Crystal & Space group & System & Method & Direction-averaged hole mass m$_{h}$ (harmonic mean) [m_e] \\
\hline
Cd$_{2}$TeSe & Cm, No. 8 & -1.5% [010] uniaxial strain & r2SCAN+D3(BJ) & 0.243 \\